Computed values

Formula & Symmetry & Case & Method & Energy of formation [eV] \\
\hline
AgAu3Sn & C2/c & neutral Au-on-Sn antisite, 30-atom cell, from the pure elements & PET-OMAD-S (machine-learned potential) & 0.32 \\